Simulation summary

formula & space group & method & DOS within ~0.4 eV of E$_{F}$ [states/eV per atom] \\
\hline
ordered W$_{0.5}$Mo$_{0.5}$Al$_{5}$ & P312, #149 & r²SCAN & 0.179 \\